{"compound": "a Si dangling bond (backed by two Si and one O) with added F near the interface of HfO2/SiO2 on Si(001)", "system": "0.5 Å into the Si from interface 4, the lower (001) face of Si against SiO2", "method": "HSE", "remark": "one site in one model; shallow levels aren't counted; a lower structure may be missing", "stable charge across the gap of Si [e]": 0.00}
{"compound": "SiO₂/Si(001)", "system": "Si dangling bond (backed by three Si, a model of the Pb1 centre) with P in place of the Si near the interface, 0.7 Å on the silicon side of interface no. 2", "method": "HISS", "remark": "one site in one model; shallow levels aren't counted", "stable charge across the gap of Si [e]": 0.00}
{"compound": "O interstitial close to the Si(001)/Si₄O₅N₂ interface", "system": "8.1 Å into the Si from interface 1, bonded to 2 Si at charge 0", "method": "HISS", "remark": "one site in one model; shallow levels aren't counted", "stable charge across the gap of Si [e]": 0.00}